{"formula": "barium molybdate", "sg": "Pnma", "xc": "r²SCAN", "electric field gradient Vzz at Ba [×10²¹ V/m²]": 11.9, "Ba quadrupolar asymmetry parameter ηQ": 0.33, "absolute value of the nuclear quadrupole coupling constant of barium [MHz]": 68.2, "max. NQR freq. (Ba) [MHz]": 34.7, "electric field gradient Vzz at Mo [×10²¹ V/m²]": 2.36, "Mo quadrupolar asymmetry parameter ηQ": 0.67}